HSE06 on r2SCAN+rVV10 geometries predicts that antipolar orthorhombic (Pbca) Hf0.5Zr0.5O2 with Sc on 12.5% of the cation sites and Nb on 12.5% of the cation sites (stress-free, one quasi-random Hf12Zr12Sc4Nb4O64 cell) (remark: not checked against measurements) has a calculated band gap (counting any defect levels) of 4.53 eV.
r2SCAN+rVV10 predicts that La/F co-substituted polar orthorhombic Hf0.5Zr0.5O2, La at 3.12% of the cation sublattice and F at 1.56% of the anion sublattice (cell and ions relaxed to zero stress, single Zr16Hf15LaO63F SQS cell) (remark: not checked against measurements) has a calculated band gap (counting any defect levels) of 4.55 eV.
DFT (PBEsol) gives wurtzite GaN with B on 8.33% of the cation sites ((0001) film at -3% biaxial strain, one quasi-random Ga44B4N48 cell) (remark: the same calculation in HSE06 missed its lab check) a calculated band gap (counting any defect levels) of 2.15 eV.
DFT (PBEsol) predicts that non-polar orthorhombic (Pbcn) HfO2 with Sc on 6.25% of the cation sites, compensating vacancies on 1.56% of the O sites and uncompensated vacancies on 3.12% of the O sites (stress-free, one quasi-random Hf30Sc2O61 cell) (remark: not checked against measurements) has a calculated band gap (counting any defect levels) of 1.33 eV.
r2SCAN+rVV10 predicts that a 5-layer stack of WSe2 in AbA CaC AbA BcB CaC stacking (atomic planes listed from the bottom, A/B/C for anions and a/b/c for cations) (remark: not checked against measurements) has a calculated band gap of 1.23 eV.
r2SCAN+rVV10 predicts that tetragonal (P42/nmc) Hf0.5Zr0.5O2 with Sm on 6.25% of the cation sites and compensating vacancies on 1.56% of the O sites (stress-free, one quasi-random Hf15Zr15Sm2O63 cell) (remark: not checked against measurements; the tetragonal cell is distorted, and is tetragonal only on average; 4f levels left out) has a calculated band gap (counting any defect levels) of 4.51 eV.
hybrid DFT (HSE06) predicts that P42/nmc-phase ZrO2 with 6.25% La and 3.12% Ce cation substitution, compensated by vacancies on 1.56% of the O sites (cell and ions relaxed to zero stress, single Zr29La2CeO63 SQS cell) (remark: not checked against measurements; the tetragonal cell is distorted, and is tetragonal only on average) has a calculated band gap (counting any defect levels) of 4.13 eV.
hybrid DFT (HSE06) predicts that wurtzite Zn0.67Mg0.33O with Sr on 8.33% of the cation sites (stress-free, one quasi-random Zn28Mg16Sr4O48 cell) (remark: this method missed its lab check) has a calculated band gap (counting any defect levels) of 3.36 eV.
hybrid DFT (HSE06) gives cation-deficient wurtzite ZnO with 2.08% of cation sites vacant to compensate Ga on 4.17% of cation sites (cell and ions relaxed to zero stress, single Zn45Ga2O48 SQS cell) (remark: this method missed its lab check) a calculated band gap (counting any defect levels) of 2.36 eV.
DD-PBE0 on r2SCAN+rVV10 geometries gives rock-salt MgO with 8 Sr for Mg in 16 formula units (one quasi-random cell, stress-free, space group P1) (remark: not checked against measurements) a calculated band gap of 5.31 eV.
DFT-LDA gives SrTiO3 in the perovskite structure with 1 La and 1 Al substituting for Sr and Ti, respectively, per 4 f.u. (most stable candidate in the search, -2% biaxially strained (001) layer with P2 symmetry) (remark: not checked against measurements; for one orientation of the dopants) a calculated band gap of 2.10 eV.
DFT-LDA gives layered hexagonal (held flat) AlN with Lu on 4.17% of the cation sites (stress-free, one quasi-random Al46Lu2N48 cell) (remark: the same calculation in HSE06 missed its lab check) a calculated band gap (counting any defect levels) of 3.35 eV.
r2SCAN+rVV10 predicts that the polar Pca2₁ phase of HfO2 with 6.25 cat.% Ce ((001) growth plane, 0% biaxial strain, disorder represented by a single quasi-random Hf30Ce2O64 supercell) (remark: not checked against measurements) has a calculated band gap (counting any defect levels) of 2.38 eV.
HSE06 on r2SCAN+rVV10 geometries gives Al-doped wurtzite Ga0.75Sc0.25N with Al on 50% of cation sites (0 GPa, one Al24Sc12Ga12N48 quasirandom supercell, lowest of the unconstrained ferroelectric switching paths found, 48 formula units) a calculated band gap (at the transition state) of 4.04 eV.
HSE06 on r2SCAN+rVV10 geometries gives Ca/Si co-doped rocksalt GaN with 8.33% Ca and 8.33% Si on the cation sites (cell and ions relaxed to zero stress, single Ga40Ca4Si4N48 SQS cell) (remark: this method missed its lab check) a calculated band gap (counting any defect levels) of 2.62 eV.
HSE06 on r2SCAN+rVV10 geometries gives rutile TiO2 with 2 N for O and 1 O vacancy in 8 formula units (lowest arrangement found, stress-free, space group Imm2) (remark: not checked against measurements) a calculated band gap of 3.30 eV.
HSE06 on r2SCAN+rVV10 geometries gives antipolar orthorhombic Pbca ZrO2 with a cerium cation fraction of 12.5% (cell and ions relaxed to zero stress, single Zr28Ce4O64 SQS cell) (remark: not checked against measurements) a calculated band gap (counting any defect levels) of 3.98 eV.
DFT-LDA gives Mg-Ti co-doped wurtzite GaN with 8.33% Mg and 8.33% Ti on the cation sites ((0001) growth plane, +2% biaxial strain, disorder represented by a single quasi-random Ga40Mg4Ti4N48 supercell) (remark: the same calculation in HSE06 missed its lab check) a calculated band gap (counting any defect levels) of 1.79 eV.
DFT (r2SCAN) gives Zn-Si co-doped wurtzite AlN with 8.33% Zn and 8.33% Si on the cation sites ((0001) growth plane, -3% biaxial strain, disorder represented by a single quasi-random Al40Zn4Si4N48 supercell) (remark: the same calculation in HSE06 missed its lab check) a calculated band gap (counting any defect levels) of 4.03 eV.
HSE06 on r2SCAN+rVV10 geometries gives anatase TiO2 with 1 Mg for Ti and 2 F for O in 8 formula units (lowest arrangement found, stress-free, space group Cm) (remark: not checked against measurements) a calculated band gap of 3.58 eV.
HSE06 on r2SCAN+rVV10 geometries gives O-site co-substituted SrTiO3 perovskite (1 N + 1 F, 8-f.u. cell) (lowest-energy configuration found, zero stress, space group P1) (remark: not checked against measurements; its symmetry isn't settled) a calculated band gap of 3.23 eV.
hybrid DFT (HSE06) gives Zn-doped wurtzite BeO with Zn on 4.17% of cation sites (cell and ions relaxed to zero stress, single Be46Zn2O48 SQS cell) (remark: this method missed its lab check) a calculated band gap (counting any defect levels) of 8.61 eV.
r2SCAN+rVV10 predicts that Mg-Si co-doped wurtzite GaN with 16.7% Mg and 16.7% Si on the cation sites ((0001) growth plane, +2% biaxial strain, disorder represented by a single quasi-random Ga32Mg8Si8N48 supercell) (remark: the same calculation in HSE06 missed its lab check) has a calculated band gap (counting any defect levels) of 2.02 eV.
HSE06 on r2SCAN+rVV10 geometries gives B-doped wurtzite Al0.67Sc0.33N with B on 8.33% of cation sites ((0001) epitaxial film, biaxial strain of -1%, alloy modelled by one Al28Sc16B4N48 SQS, spatially uniform P reversal passing through hexagonal BN-like layers) a calculated band gap (at the transition state) of 2.58 eV.
HSE06 on r2SCAN+rVV10 geometries predicts that magnesium-doped HfO2 in the polar Pca2_1 phase, Mg on 3.12% of cation sites with compensating V_O on 1.56% of O sites ((001) epitaxial film, biaxial strain of -2%, alloy modelled by one Hf31MgO63 SQS, spatially uniform switching via a tetragonal structure) has a calculated band gap (at the transition state) of 5.92 eV.
DFT (PBEsol) predicts that erbium-doped Hf0.5Zr0.5O2 in the polar Pca2_1 phase, Er on 6.25% of cation sites with compensating V_O on 1.56% of O sites (cell and ions relaxed to zero stress, single Hf15Zr15Er2O63 SQS cell) (remark: not checked against measurements; 4f levels left out) has a calculated band gap (counting any defect levels) of 3.39 eV.
hybrid DFT (HSE06) gives Te-doped m-Hf0.5Zr0.5O2 (P21/c), 3.12 cat% Te (cell and ions relaxed to zero stress, single Zr16Hf15TeO64 SQS cell) (remark: not checked against measurements) a calculated band gap (counting any defect levels) of 4.53 eV.
HSE06 on r2SCAN+rVV10 geometries gives polar orthorhombic (Pca21) Hf0.5Zr0.5O2 with Nb on 12.5% of the cation sites and N on 6.25% of the anion sites (stress-free, one quasi-random Hf14Zr14Nb4O60N4 cell, uniform polarization reversal with oxygen crossing the cation planes, through Pbcm) a calculated band gap (at the transition state) of 3.97 eV.
DFT-LDA predicts that a parallel bilayer of boron phosphide on WS2 in AbA Ca stacking (stacking sequence read from the bottom up, capital letters denote anions, lattice-matched by strain) (remark: not checked against measurements) has a calculated band gap of 0.81 eV.
HSE06 on r2SCAN+rVV10 geometries predicts that non-polar orthorhombic (Pbcn) HfO2 with Y on 3.12% of the cation sites, Gd on 3.12% of the cation sites and compensating vacancies on 1.56% of the O sites (stress-free, one quasi-random Hf30YGdO63 cell) (remark: not checked against measurements; 4f levels left out) has a calculated band gap (counting any defect levels) of 4.96 eV.
DFT (PBEsol) predicts that layered hexagonal (held flat) AlN with B on 16.7% of the cation sites (clamped to the wurtzite phase's (0001) plane at -1% biaxial strain, one quasi-random Al40B8N48 cell) (remark: the same calculation in HSE06 missed its lab check) has a calculated band gap (counting any defect levels) of 3.13 eV.
HSE06 on r2SCAN+rVV10 geometries predicts that Gd-doped rocksalt Al0.83Sc0.17N with 8.33% of the cation sites substituted (cell and ions relaxed to zero stress, single Al36Sc8Gd4N48 SQS cell) (remark: this method missed its lab check; 4f levels left out) has a calculated band gap (counting any defect levels) of 2.51 eV.